Simulation summary

Q: What does r2SCAN give for Bi_Si in tetragonal SiS2 [I-42d] (1/16 substitution)?
A: The energy of substitution is 2.80 eV.

Q: What does r²SCAN+SOC give for S substituting for Cl (site 2 of 2) in Na2AgPbCl6 [R3] (1 in 24) (remark: doubtful: it includes the strain energy of another functional's geometry)?
A: The energy of substitution is 2.15 eV.

Task: estimate the HSE06 result for Ta_Hf in trigonal Ba3Hf2ZrO9 [P-3m1] (1/6 substitution) (remark: doubtful: it includes the strain energy of another functional's geometry).
Answer: energy of substitution 3.33 eV

Q: What does LDA give for W_Sn in 1T-SnSe2 (1/9 substitution) (remark: doubtful: it relaxed to a cell whose proportions differ from the given one's by over 8%)?
A: The energy of substitution is 0.56 eV.